Calculated properties

Calculations on Y2BiTaO7 (Imma, No. 74) with DFT (PBE) yield a me* of 0.77 m₀.

With rev-vdW-DF2, we obtain for MnHfO2Br2 (Pmm2, No. 25) (remark: doubtful) a me* of 3.64 m₀.

With DFT (PBE), we obtain for RbCs4F3Br2 (P4/mmm) a volume of 30.9 Å^3/atom.

Calculations on YInAlN3 (P3m1) with PBE0 yield a calculated Eg (direct) of 3.665 eV.

Calculations on Zn2PH (P-6m2) (at 6 GPa) with SCAN (remark: doubtful: the average over energy may be far from the value at the Fermi level itself, and can even change the other way) yield a density of electronic states g(E) within roughly 0.2 eV on either side of the Fermi level of 0.040 states/eV per atom.

Calculations on FePtGe2 (P21, No. 4) ((001) in-plane biaxial strain of -1.2%) with DFT (PBE) yield a net spin moment of 0.00 μ_B/atom.

With mBJ, we obtain for ScInGa2O6 (P3m1, No. 156) (remark: doubtful) a hole effective mass mh* harmonically averaged over directions of 2.207 m₀.

With PBE+D3(BJ), we obtain for TiSnS2Se2 (C2/m, No. 12) (+2% [010] uniaxial strain) a cell parameter a of 13.06 Å, a lattice parameter b of 3.651 Å, a unit-cell parameter c of 6.421 Å, a D_calc of 4.826 g/cm³, a mean NN distance of 2.534 Å and a shortest S–neighbor distance in the first coordination shell of 2.466 Å.

With MACE-MPA-0 (machine-learned potential), we obtain for L12 TiPd3 (Pm-3m, No. 221) a Voigt–Reuss–Hill shear modulus of 96.34 GPa, an E_VRH of 247.9 GPa, a C11 of 296.1 GPa, a C12 of 142.5 GPa, a C44 of 112.1 GPa and a VRH Poisson's ratio of 0.287.

With rev-vdW-DF2, we obtain for ReMoO6 (P4/mmm, No. 123) (+2% [100] uniaxial strain) a calculated band gap of 0.00 eV.

With PET-OMat-S (machine-learned potential), we obtain for MoGa7 (Fm-3m, No. 225) a formation energy of 0.10 eV/atom.

Calculations on antifluorite K2PtCl6 with DFT (PBEsol) yield a cell parameter a of 9.711 Å, a D_calc of 3.524 g/cm³ and a mean NN distance of 2.564 Å. In experiments on it, a = 9.7 Å (K2PtCl6 type) and the density is 3.5 g/cm³ (cubic, 298 K).

With DFT (PBEsol), we obtain for RuCoNi2Si8 (R3m, No. 160) (external pressure of 6 GPa) a volume of 12.8 Å^3/atom.

Calculations on HfSnS2Se2 (P3m1, No. 156) with PBE+D3(BJ) yield a calculated band gap of 0.55 eV.

With PET-MAD-S 1.6 (machine-learned potential), we obtain for ordered Sn0.5Ge0.5O2 (P21/c, No. 14) (biaxially strained by +1.6% in the (001) plane, cell otherwise fixed) a min. optical phonon freq. at Γ (imag. as negative) of 69.78 cm^-1.

Calculations on Au2Bi (P63/mmc, No. 194) with r2SCAN meta-GGA yield a density of electronic states g(E) within roughly 0.2 eV on either side of the Fermi level of 0.334 states/eV per atom.